Ca2Rh3In (R-3m) / PBEsol with the coupling to phonons / Sommerfeld coefficient γ 11.29 mJ/(mol K²)
In1 O1 Ti2 (P63/mmc, no. 194) / PBEsol with the coupling to phonons / Sommerfeld coefficient γ 17.68 mJ/(mol K²)
ScNb4C4H (I4/m, no. 87) / PBEsol with the coupling to phonons / Sommerfeld coefficient γ 15.95 mJ/(mol K²)
C3 Nb2 Zr1 (Immm, no. 71) / PBEsol with the coupling to phonons / Sommerfeld coefficient γ 7.32 mJ/(mol K²)